crystal, symmetry, system, functional, remark, surface energy [J m⁻²]
(111)-oriented cubic OsSc2Zn surface, Fm-3m, -, r²SCAN+rVV10, -, 1.9
Gd2ZrO5, P21/c, (013) surface, r²SCAN, -, 1.1
rhombohedral manganese orthotellurate (Mn3TeO6), R-3, (11-20) surface, r²SCAN+U, perhaps lowered by a distortion, 1.0
(201)-oriented monoclinic MgS7Y4 surface, Cm, -, r²SCAN+rVV10, -, 1.0